Computed values

Crystal; Space group; Case; Functional; Result
KHSi2O5; Pnma; -; DFT (r2SCAN); "magnitude of CQ(H) 0.027 MHz; highest NQR transition frequency for H 0.023 MHz; main component Vzz of the EFG tensor at Si -2.67 ×10²¹ V/m²; EFG asymmetry parameter η at the Si site 0.04"
triclinic C6H8FeN4O3; P-1; iron-57 Mössbauer spectra; r²SCAN+rVV10; "isomer shift (IS) at the Fe site relative to α-Fe -0.33 mm/s; iron quadrupole splitting Δ 0.63 mm/s; main component Vzz of the EFG tensor at Fe 3.27 ×10²¹ V/m²; EFG asymmetry parameter η at the Fe site 1"
Tl2Cu(SeO4)2·6H2O Tutton's salt; -; -; hybrid DFT (HSE06); calculated band gap 4.23 eV
monoclinic Ba8AuZn2; C2/m; -; DFT (r2SCAN); "net magnetization 0.012 T; P(EF) -3 %"
monoclinic Sc3IrSi3; C2/m; -; DFT (r2SCAN); "average Bader volume of Sc 11.5 Å^3; average Bader volume of Ir 24.2 Å^3; average Bader volume of Si 21.0 Å^3"
monoclinic Rh2SnSb; P2_1/m; tin-119 Mössbauer spectra; DFT (r2SCAN); "δ(Sn) relative to CaSnO3 or SnO2 1.72 mm/s; tin quadrupole splitting Δ -0.71 mm/s; main component Vzz of the EFG tensor at Sn 7.55 ×10²¹ V/m²; EFG asymmetry parameter η at the Sn site 0.92"
orthorhombic NaCuZrS3; Cmcm; -; r²SCAN + SOC; "spin-orbit-induced spin splitting in the valence band 0.00 meV; k-linear spin-splitting coefficient of the valence band 0.00 eV Å; conduction-band spin splitting 0.00 meV; spin-splitting parameter α of the conduction band 0.00 eV Å"
tetragonal Ba2Pd3AuGe4; P-4m2; -; DFT (r2SCAN); "avg. Bader charge (Ba) 1.28 e; avg. Bader charge (Pd) -0.62 e; avg. Bader charge (Au) -0.71 e; avg. Bader charge (Ge) 0.00 e"